DFT results

| Compound | Case | Functional | d(Bi–Cl) [Å] | d(Bi–OH) [Å] | Shortest Bi–OH2 bond length [Å] | max. bismuth–water bond length r(Bi–Ow) [Å] |
|---|---|---|---|---|---|---|
| aqueous [BiCl(OH)(H2O)4]⁺ | pentagonal pyramidal, singlet | B3LYP-D4/C-PCM with no outer waters | 2.630 | 2.120 | 2.513 | 2.685 |